DFT results

gaseous AlH2(iPr-amd), 10 Pa in 100 Pa of N2, iPr-amd: N,N'-diisopropylacetamidinate / unimolecular rate theory on ωB97M(2)//PBE0-D3(BJ) (remark: the same calculation in ωB97M-V missed its lab check on main-group rates) / log10 of an upper bound on the total one-step unimolecular decomposition rate in s⁻¹ (100 °C) -19.2 / log10 of an upper bound on the total one-step unimolecular decomposition rate in s⁻¹ (200 °C) -12.5 / log10 of an upper bound on the total one-step unimolecular decomposition rate in s⁻¹ (300 °C) -8.1 / log10 of an upper bound on the total one-step unimolecular decomposition rate in s⁻¹ (400 °C) -5.0 / temperature at which an upper bound on the total one-step unimolecular decomposition rate reaches 0.01 s⁻¹ 515 °C
gaseous Rh(CH2CHCH2)(CO)2, 10 Pa in 100 Pa of N2 / unimolecular rate theory on PBE0-D3(BJ) (remark: the same calculation in ωB97M-V missed its lab check on main-group rates) / log10 of an upper bound on the total one-step unimolecular decomposition rate in s⁻¹ (100 °C) -9.7 / log10 of an upper bound on the total one-step unimolecular decomposition rate in s⁻¹ (200 °C) -3.8 / log10 of an upper bound on the total one-step unimolecular decomposition rate in s⁻¹ (300 °C) 0.0 / log10 of an upper bound on the total one-step unimolecular decomposition rate in s⁻¹ (400 °C) 2.5 / temperature at which an upper bound on the total one-step unimolecular decomposition rate reaches 0.01 s⁻¹ 245 °C
gaseous Al(acac)Cl2, 10 Pa in 100 Pa of N2, acac: acetylacetonate / unimolecular rate theory on ωB97M-V//PBE0-D3(BJ) (remark: this method missed its lab check on main-group rates; faster routes may be missing) / log10 of an upper bound on the total one-step unimolecular decomposition rate in s⁻¹ (100 °C) -29.1 / log10 of an upper bound on the total one-step unimolecular decomposition rate in s⁻¹ (200 °C) -18.5 / log10 of an upper bound on the total one-step unimolecular decomposition rate in s⁻¹ (300 °C) -12.3 / log10 of an upper bound on the total one-step unimolecular decomposition rate in s⁻¹ (400 °C) -8.3 / temperature at which an upper bound on the total one-step unimolecular decomposition rate reaches 0.01 s⁻¹ 660 °C
gaseous Al(hfac)(CH3)2, 10 Pa in 100 Pa of N2, hfac: hexafluoroacetylacetonate / unimolecular rate theory on r2SCAN-D4//PBE0-D3(BJ) (remark: the same calculation in ωB97M-V missed its lab check on main-group rates; faster routes may be missing) / log10 of an upper bound on the total one-step unimolecular decomposition rate in s⁻¹ (100 °C) -14.9 / log10 of an upper bound on the total one-step unimolecular decomposition rate in s⁻¹ (200 °C) -7.9 / log10 of an upper bound on the total one-step unimolecular decomposition rate in s⁻¹ (300 °C) -3.4 / log10 of an upper bound on the total one-step unimolecular decomposition rate in s⁻¹ (400 °C) -0.2 / temperature at which an upper bound on the total one-step unimolecular decomposition rate reaches 0.01 s⁻¹ 340 °C
gaseous cyclo[CH(CH3)CH2CH2CH2CH2CH2], 10 Pa in 100 Pa of N2 / unimolecular rate theory on ωB97M(2)//PBE0-D3(BJ) (remark: the same calculation in ωB97M-V missed its lab check on main-group rates; faster routes may be missing) / log10 of an upper bound on the total one-step unimolecular decomposition rate in s⁻¹ (100 °C) -33.8 / log10 of an upper bound on the total one-step unimolecular decomposition rate in s⁻¹ (200 °C) -22.5 / log10 of an upper bound on the total one-step unimolecular decomposition rate in s⁻¹ (300 °C) -15.2 / log10 of an upper bound on the total one-step unimolecular decomposition rate in s⁻¹ (400 °C) -10.0 / temperature at which an upper bound on the total one-step unimolecular decomposition rate reaches 0.01 s⁻¹ 655 °C
gaseous Ir(EtCp)(cod), 10 Pa in 100 Pa of N2, cod: 1,5-cyclooctadiene / unimolecular rate theory on ωB97M-V//PBE0-D3(BJ) (remark: this method missed its lab check on main-group rates; faster routes may be missing) / log10 of an upper bound on the total one-step unimolecular decomposition rate in s⁻¹ (100 °C) -28.8 / log10 of an upper bound on the total one-step unimolecular decomposition rate in s⁻¹ (200 °C) -18.6 / log10 of an upper bound on the total one-step unimolecular decomposition rate in s⁻¹ (300 °C) -12.0 / log10 of an upper bound on the total one-step unimolecular decomposition rate in s⁻¹ (400 °C) -7.3 / temperature at which an upper bound on the total one-step unimolecular decomposition rate reaches 0.01 s⁻¹ 565 °C
gaseous MoCp2Cl2, 10 Pa in 100 Pa of N2 / unimolecular rate theory on CCSD(T)//PBE0-D3(BJ) (remark: the same calculation in ωB97M-V missed its lab check on main-group rates; the fastest channel needs a change of spin, so may be far slower) / log10 of an upper bound on the total one-step unimolecular decomposition rate in s⁻¹ (100 °C) -17.7 / log10 of an upper bound on the total one-step unimolecular decomposition rate in s⁻¹ (200 °C) -9.3 / log10 of an upper bound on the total one-step unimolecular decomposition rate in s⁻¹ (300 °C) -3.8 / log10 of an upper bound on the total one-step unimolecular decomposition rate in s⁻¹ (400 °C) 0.0 / temperature at which an upper bound on the total one-step unimolecular decomposition rate reaches 0.01 s⁻¹ 345 °C
gaseous WOBr, 10 Pa in 100 Pa of N2 / unimolecular rate theory on PBE0-D3(BJ) (remark: the same calculation in ωB97M-V missed its lab check on main-group rates; spin-orbit coupling is treated only roughly; a ground state's spin is unsure) / log10 of an upper bound on the total one-step unimolecular decomposition rate in s⁻¹ (100 °C) -45.7 / log10 of an upper bound on the total one-step unimolecular decomposition rate in s⁻¹ (200 °C) -34.0 / log10 of an upper bound on the total one-step unimolecular decomposition rate in s⁻¹ (300 °C) -26.5 / log10 of an upper bound on the total one-step unimolecular decomposition rate in s⁻¹ (400 °C) -21.2
gaseous CH2CCO, 10 Pa in 100 Pa of N2 / unimolecular rate theory on CCSD(T)//PBE0-D3(BJ) (remark: the same calculation in ωB97M-V missed its lab check on main-group rates; faster routes may be missing) / log10 of an upper bound on the total one-step unimolecular decomposition rate in s⁻¹ (100 °C) -9.2 / log10 of an upper bound on the total one-step unimolecular decomposition rate in s⁻¹ (200 °C) -4.7 / log10 of an upper bound on the total one-step unimolecular decomposition rate in s⁻¹ (300 °C) -1.9 / log10 of an upper bound on the total one-step unimolecular decomposition rate in s⁻¹ (400 °C) 0.0 / temperature at which an upper bound on the total one-step unimolecular decomposition rate reaches 0.01 s⁻¹ 295 °C
gaseous Ir(acac)3, 10 Pa in 100 Pa of N2, acac: acetylacetonate / unimolecular rate theory on ωB97M(2)//PBE0-D3(BJ) (remark: the same calculation in ωB97M-V missed its lab check on main-group rates) / log10 of an upper bound on the total one-step unimolecular decomposition rate in s⁻¹ (100 °C) -24.2 / log10 of an upper bound on the total one-step unimolecular decomposition rate in s⁻¹ (200 °C) -14.4 / log10 of an upper bound on the total one-step unimolecular decomposition rate in s⁻¹ (300 °C) -7.9 / log10 of an upper bound on the total one-step unimolecular decomposition rate in s⁻¹ (400 °C) -3.4 / temperature at which an upper bound on the total one-step unimolecular decomposition rate reaches 0.01 s⁻¹ 440 °C
gaseous Mo(C6H6)(CO)3, 10 Pa in 100 Pa of N2 / unimolecular rate theory on CCSD(T)//PBE0-D3(BJ) (remark: the same calculation in ωB97M-V missed its lab check on main-group rates) / log10 of an upper bound on the total one-step unimolecular decomposition rate in s⁻¹ (100 °C) -10.9 / log10 of an upper bound on the total one-step unimolecular decomposition rate in s⁻¹ (200 °C) -4.7 / log10 of an upper bound on the total one-step unimolecular decomposition rate in s⁻¹ (300 °C) -0.7 / log10 of an upper bound on the total one-step unimolecular decomposition rate in s⁻¹ (400 °C) 2.1 / temperature at which an upper bound on the total one-step unimolecular decomposition rate reaches 0.01 s⁻¹ 265 °C
gaseous CH3CCCCH, 10 Pa in 100 Pa of N2 / unimolecular rate theory on ωB97M-V//PBE0-D3(BJ) (remark: this method missed its lab check on main-group rates; faster routes may be missing) / log10 of an upper bound on the total one-step unimolecular decomposition rate in s⁻¹ (100 °C) -34.4 / log10 of an upper bound on the total one-step unimolecular decomposition rate in s⁻¹ (200 °C) -23.5 / log10 of an upper bound on the total one-step unimolecular decomposition rate in s⁻¹ (300 °C) -16.4 / log10 of an upper bound on the total one-step unimolecular decomposition rate in s⁻¹ (400 °C) -11.4 / temperature at which an upper bound on the total one-step unimolecular decomposition rate reaches 0.01 s⁻¹ 730 °C